First-principles data

1. Ru(0001) with one hcp-bound O atom per four top-layer Ru atoms (2×2 periodicity), C atom (bonded to H and 2 C) of intact adsorbed 2,2,6,6-tetramethyl-3,5-heptanedione (enol), surface coverage 0.57 nm⁻²: RPBE ΔSCF on r2SCAN+rVV10 geometries (remark: not checked against measurements) core-level C 1s binding-energy shift (relative to C bonded to H and 2 C in gaseous Hthd, after adding the adsorbate-free surface's work function) -0.52 eV
2. combined attack of H3PO4 and H3O⁺ on a Si(OH)2F-OSiH3 cluster representing SiO2 with Si–O bond rupture in aqueous medium, 3 more waters included explicitly, 1 mol dm⁻³ etchant with its components already associated, proceeds associatively: ωB97M-V/SMD//B3LYP-D4 (remark: this method missed its lab check) free energy of the Si–O bond-forming transition state TS1 relative to the isolated reactants at 25 °C 47.6 kJ mol⁻¹, Gibbs free energy of the first intermediate (adduct) relative to the separated reactants at 25 °C 31.4 kJ mol⁻¹, Gibbs energy ΔG of the 2nd intermediate (addition complex) relative to the infinitely separated reactants at 25 °C 73.3 kJ mol⁻¹, free energy of the product complex with respect to the isolated reactants at 25 °C 38.5 kJ mol⁻¹
3. zinc-blende GaP in F-43m, Mn on Ga's site, charge 0, spin 2, about C3v symmetry, nucleus: Mn with 4 P at 2.40 to 2.42 Å, part of the defect and with the most spin: r2SCAN on HSE06 geometries (remark: not checked against measurements; rough, as it's sensitive to the k-mesh) nuclear quadrupole coupling constant of ⁵⁵Mn 39.9 MHz
4. gaseous PFCl2, name: dichlorofluorophosphine: binary-encounter-Bethe (BEB) theory on G0W0 levels//ωB97X-D3(BJ) (remark: not checked against measurements) total ionization cross section at an incident electron energy of 100 eV 10.3 Å², total ionization cross section at an incident electron energy of 200 eV 8.23 Å², total ionization cross section at an incident electron energy of 500 eV 4.85 Å², total ionization cross section at an incident electron energy of 1000 eV 2.94 Å²
5. bare Cu(111), Bi atom (bonded to 3 Cu of the surface) of reacted BiCl3 (split into Bi (on Cu) and 3 × Cl (on Cu)), coverage 1.14 per nm²: PBEsol ΔSCF on r2SCAN+rVV10 geometries (remark: not checked against measurements; other products may be lower) work-function-corrected Bi 4f7/2 binding energy shift vs. Bi with 3 bonded Cl neighbours in BiCl3 vapour (Φ of the adsorbate-free surface added) -5.24 eV
6. GaN(0001) with OH on 75% and H2O on 25% of the top-layer Ga atoms, reaction O-H* + Ti(NMe2)4 → O-Ti(NMe2)3* + HNMe2 (first ligand exchange), 1.05 nm² surface cell: RPBE//r2SCAN+rVV10 (remark: r2SCAN+rVV10 missed its lab check on barriers; a higher saddle may lie on the way; includes a rearrangement after desorption; other bonds change too; the polar slab has an unscreened field; the saddle covers only a later part of the step; the saddle may be that of another motion) overall energy barrier including desorption (largest rise from any state to a later one) 1.11 eV
7. gaseous Ga(OMe), name: methoxogallium: G0W0@ωB97X-D3(BJ)//ωB97X-D3(BJ) (remark: not checked against measurements) negative of the energy of occupied level 8 relative to vacuum, counted from the highest, degenerate levels grouped 30.0 eV
8. heavily rhenium-doped ZnO (P63mc, 2.78% of the zinc replaced, 1.2×10²¹ dopant atoms/cm³), q = 0 dopants in a periodic supercell, undoped-host r2SCAN lattice parameters, 1 site symmetry, scalar-relativistic: TASK on r2SCAN geometries (remark: not checked against measurements) calculated intrinsic band gap of the host material 2.069 eV
9. bare AlAs (110) surface, reaction PH2C(CH3)3(g) → PHC(CH3)3* + H* (dissociative adsorption; PHC(CH3)3 goes to the Al atom and H to the As atom) at two bonded surface atoms (bare Al and bare As), 1.36 nm² supercell: HSE06-D3(BJ)//r2SCAN+rVV10 (remark: its k-points omit Γ, so the gap may be too wide) calculated E_LUMO − E_HOMO of the thin slab before the step (surface states counted) 2.20 eV, highest occupied level of the slab relative to the vacuum level before the reaction -6.00 eV, slab ε_LUMO referenced to the vacuum level (before reaction) -3.81 eV, calculated thin-slab Eg at the TS including surface states 2.16 eV, calculated HOMO–LUMO gap of the thin slab with adsorbed reaction products (including surface states) 2.11 eV
10. hydroxylated ZnO (wurtzite) (0001), 5.6 bridging OH/nm^2, reaction O-H* + O-Zn(OH)* → (O)2Zn* + H2O (condensation; following O-H* + ZnMe2 → O-ZnMe* + CH4 and then O-ZnMe* + H2O → O-Zn(OH)* + CH4; the grafted Zn is bonded to one O and one OH of the surface), 1.08 nm² surface cell: transition-state theory on HSE06-D3(BJ)//r2SCAN+rVV10 (remark: not checked against measurements; may be largely strain; the polar slab has an unscreened field; the products lie above the transition state) base-10 logarithm of the barrier-crossing rate constant in s⁻¹ at 100 °C -4.0, base-10 logarithm of the barrier-crossing rate constant in s⁻¹ at 200 °C -0.5, base-10 logarithm of the barrier-crossing rate constant in s⁻¹ at 300 °C 1.7, base-10 logarithm of the barrier-crossing rate constant in s⁻¹ at 400 °C 3.2
11. amorphous gallium zinc oxide with an atomic Ga:Zn ratio of 1:2, Zn atom (bonded to 4 O; to 3 O without the defect; 3.29 Å from the defect) at an O vacancy (charge +2; the missing O was bonded to 3 Zn; nearest metals Zn at 2.1 Å, Zn at 2.7 Å, Zn at 2.7 Å, Ga at 3.2 Å and Zn at 3.3 Å): DFT (r2SCAN) (remark: such values missed their lab check; a learned potential made the glass; includes a lasting rearrangement of the glass) ⁶⁷Zn quadrupole coupling C_Q (eQV_zz/h) 29.6 MHz, EFG asymmetry parameter η 0.43
12. Mg at the Σ9 (221)[1-10] symmetric tilt grain boundary in fcc Rh, substituting for Rh, 2.31 solute atoms per nm²: LAK + Landauer transport (remark: the same calculation in r2SCAN missed its lab check on pure metals' clean boundaries; may not be converged) change in specific resistance relative to the clean grain boundary 0.11 fΩ m², specific resistance 0.507 fΩ m², average electron reflection coefficient 53.5 %, Landauer G/A 1.057 ×10¹⁵ S/m²